Q: What does r2SCAN ΔSCF on r2SCAN+rVV10 geometries give for a Fe atom (bonded to 10 C) of gaseous bis(cyclopentadienyl)iron (FeCp2) (isolated molecule) (remark: less sure for a transition metal in a compound)?
A: The Fe 2p3/2 chemical shift referenced to the iron atom bonded to 5 C in the free Fe(CO)5 molecule is -2.90 eV, the initial-state component of the Fe 2p3/2 binding energy shift with respect to Fe coordinated by 5 C atoms in gaseous Fe(CO)5 is -2.91 eV and the final-state contribution to the Fe 2p3/2 core-level shift relative to Fe bonded to 5 C in gas-phase Fe(CO)5 is 0.01 eV.